DFT results

Compound & Space group & Method & E$_{form}$ [eV/atom] \\
\hline
LiRhPtAl & F-43m & GGA-PBEsol & -0.85 \\
B4 Os1 Re1 & P$\bar{6}$m2, hexagonal & r²SCAN & -0.37 \\
SrBeSiO4 & R3 & r²SCAN & -3.17 \\
Cl1 N1 Sn1 & Pmmn, orthorhombic & rev-vdW-DF2 & -0.34 \\
Mg2 Pd1 Pt1 & I4/mmm, tetragonal & GGA-PBEsol & -0.77 \\
Ho1 Nb21 O54 & P2, monoclinic & r²SCAN & -2.91 \\
Ge2 K1 Pt2 & I4/mmm, tetragonal & GGA-PBE & -0.44 \\
Ge1 Na1 O4 Sc1 & Pnma, orthorhombic & r²SCAN & -2.56 \\
Cu2 Ge2 Mg1 Zn1 & P4/nmm, tetragonal & r²SCAN & -0.09 \\
B5 K3 O10 Sr1 & P$\bar{1}$, triclinic & r2SCAN+rVV10 & -2.66 \\
P2 Rh2 Sr1 & I4/mmm, tetragonal & r²SCAN & -1.05 \\
Li5PSe4Cl2 & Amm2 & r²SCAN & -1.29 \\
Mg1 S2 Sc1 & R$\bar{3}$m, rhombohedral & r²SCAN & -1.82 \\
Hf2GeN2I4 & Pm & r2SCAN+D4 & -1.17 \\
As1 Rh1 S1 & Pmn2$_{1}$, orthorhombic & r²SCAN & -0.71 \\
Co8S9Cl60 & C2 & r²SCAN & -0.47 \\